GaFe2Sr3O9 in P-3m1 by r2SCAN (remark: doubtful) => spin polarization near EF 58.90 %
Ni3Pt2Y in P6/mmm, Lu_Y defect, 1 out of 6 by HISS (remark: doubtful) => spin polarization near EF -29.44 %, net magnetic moment of the simulation cell (spin only) 9.582 μB, highest spin moment of any atom 0.684 μB